Q: What does BLYP+D3 give for LiC₂O₂ (No. 12)?
A: The ΔEf is -1.23 eV atom⁻¹.

Task: estimate the vdW-DF result for Hf₂SnGeO₈ (No. 65).
Answer: ΔEf -2.61 eV atom⁻¹

Task: estimate the optB86b-vdW result for Hf2Br5Cl (Amm2) (remark: doubtful: it includes the strain energy of another functional's geometry).
Answer: ΔEf -1.66 eV atom⁻¹

Task: estimate the MS0 result for Ag₅Al₂ (No. 139) (remark: doubtful: it includes the strain energy of another functional's geometry).
Answer: ΔEf -0.15 eV atom⁻¹

Task: estimate the hybrid DFT (HSE06) result for Ag₂VPO₆ (No. 12).
Answer: ΔEf -1.77 eV atom⁻¹

Q: What does SCAN give for Zr₄IrPdP₂ (No. 6) (remark: doubtful: it includes the strain energy of another functional's geometry)?
A: The ΔEf is -1.21 eV atom⁻¹.

Q: What does MS2 give for IrCu₂Al₄ (No. 65) (remark: doubtful: it includes the strain energy of another functional's geometry)?
A: The ΔEf is -0.47 eV atom⁻¹.

Q: What does DFT (PBEsol) give for MoPt₂ (No. 191)?
A: The ΔEf is -0.23 eV atom⁻¹.

Task: estimate the DFT (r2SCAN) result for Bi₂SO₆ (No. 64).
Answer: ΔEf -0.99 eV atom⁻¹

Task: estimate the vdW-DF2 result for Hf₂Fe₆B (No. 225).
Answer: ΔEf -0.15 eV atom⁻¹

Task: estimate the MACE-MPA-0 (machine-learned potential) result for BaMn2NP (Cmcm) (remark: not the ground state).
Answer: ΔEf -0.51 eV atom⁻¹

Q: What does SevenNet-0 (machine-learned potential) give for Ru₃PtAl₄ (No. 47)?
A: The ΔEf is -0.84 eV atom⁻¹.

Q: What does r2SCAN+rVV10 give for Cs₄MgCdSn₂ (No. 12) (remark: doubtful: it includes the strain energy of another functional's geometry)?
A: The ΔEf is -0.28 eV atom⁻¹.

Task: estimate the DFT (PBEsol) result for CaInBr₃ (No. 160).
Answer: ΔEf -1.55 eV atom⁻¹

Task: estimate the BLYP result for Pb₅SnSe₄Te₂ (No. 6) (remark: doubtful: it includes the strain energy of another functional's geometry).
Answer: ΔEf -0.38 eV atom⁻¹

Q: What does DFT (PBEsol) give for SnSi₆C₃Ge₄ (No. 8)?
A: The ΔEf is 0.16 eV atom⁻¹.